Calculated properties

Crystal & Space group & Theory & Result \\
\hline
triclinic Ag₂GeNiS₄ & No. 1 & r2SCAN & single-crystal elastic constant C45 0.8 GPa; single-crystal elastic constant C46 0.4 GPa; single-crystal elastic constant C56 5.2 GPa \\
trigonal Ba₂LaTe₃ & No. 164 & r2SCAN+rVV10 & single-crystal elastic constant C11 68.1 GPa; single-crystal elastic constant C12 20.5 GPa; single-crystal elastic constant C13 31.9 GPa; single-crystal elastic constant C33 60.8 GPa; single-crystal elastic constant C44 35.4 GPa; single-crystal elastic constant C14 16.4 GPa \\
tetragonal Ca₂YZn₃ & No. 123 & r2SCAN & formation energy -0.29 eV per atom \\
tetragonal Mn₃NbTa₂ & No. 123 & r2SCAN & unscreened free-carrier plasma energy ħω_p 4.69 eV; minimum principal-axis bare plasma energy ħω_p,min 4.58 eV; energy of the lowest plasmon mode 22.23 eV; α_s (opaque sample) 43 %; luminous transmittance of a 10 nm thick film 9 %; spectral width of the hyperbolic regime 0.00 eV \\
orthorhombic InLa₂Ru & No. 38 & r2SCAN & closest La–Ru contact distance 2.34 angstrom; closest Ru–In contact distance 2.86 angstrom \\
cubic CuGaNiZr & No. 216 & r2SCAN & unscreened free-carrier plasma energy ħω_p 3.45 eV; energy of the lowest plasmon mode 15.31 eV; interband absorption onset energy 0.48 eV; α_s (opaque sample) 49 %; luminous transmittance of a 10 nm thick film 32 %; absorptive part ε_2 of the interband dielectric function averaged from 800 to 2500 nm 30 \\
triclinic C₁₆H₁₂N₂O₆Zn & No. 2 & r2SCAN+rVV10 & modulus of rigidity 5.3 GPa; E-modulus 14.5 GPa; Poisson's coefficient ν 0.39; ρ 1.74 g/cm3; bulk modulus under hydrostatic loading 19.5 GPa; A_U 3.6 \\
monoclinic RhSn₃Y₃ & No. 12 & r2SCAN & single-crystal elastic constant C44 52.1 GPa; single-crystal elastic constant C55 32.4 GPa; single-crystal elastic constant C66 36.6 GPa; single-crystal elastic constant C15 -0.2 GPa; single-crystal elastic constant C25 2.7 GPa; single-crystal elastic constant C35 3.9 GPa \\
orthorhombic HfNi₂Zr₃ & No. 42 & r2SCAN & B_0 128 GPa \\
NbRh6Ga5 & Immm & r2SCAN & Bader volume averaged over Nb sites 12.1 Å^3; Bader volume averaged over Rh sites 16.5 Å^3; Bader volume averaged over Ga sites 11.3 Å^3 \\
Pd6AuAs & C2/m & r2SCAN & C_abs/V of a small sphere in water (400–700 nm) 20 μm²/μm³; C_abs/V of a small sphere in water (700–1350 nm) 4.5 μm²/μm³ \\
tetragonal CoLa₂O₁₀Ti₃ & No. 119 & r2SCAN+U shifted to the HSE06 gap & static refractive index n(0) 2.21; high-frequency dielectric constant 4.87; index of refraction n for 589 nm light 2.28; double refraction at long wavelengths 0.017; 589 nm birefringence 0.014; V_d 23 \\